* NaTa2Se4 in Imm2: r2SCAN meta-GGA net spin moment 0.00 Bohr magnetons per atom
* YGaN2 in Pmc21: HSE06 hybrid DFT net spin moment 0.00 Bohr magnetons per atom
* fergusonite yttrium niobate in C2/c: r2SCAN meta-GGA net spin moment 0.00 Bohr magnetons per atom
* Mg2Pd3In3 in R-3m: MS2 net spin moment 0.00 Bohr magnetons per atom
* pyrite-type PtP2 in Pa-3: r2SCAN meta-GGA net spin moment 0.00 Bohr magnetons per atom
* Sr4AuZn3 in Pmm2: r2SCAN meta-GGA net spin moment 0.00 Bohr magnetons per atom
* wolframite-type gallium tantalate: r²SCAN+U net spin moment 0.00 Bohr magnetons per atom
* RbNb3O6(TeO3)2 in Pbcm: r²SCANh net spin moment 0.00 Bohr magnetons per atom